| crystal | case | method | remark | isotropic Mo-95 hyperfine coupling of the atom with the most spin (charge state -1) [MHz] |
|---|---|---|---|---|
| oxygen interstitial (O_i) in the vicinity of the monolayer MoS2/a-Al2O3 interface | 0.2 Å into the monolayer MoS2 from interface 1, bonded to 1 S at charge 0, bonded to 1 Al + 1 S at charge -2 | HSE06+D3(BJ) | one site in one model; this method missed its lab check | 6.4 |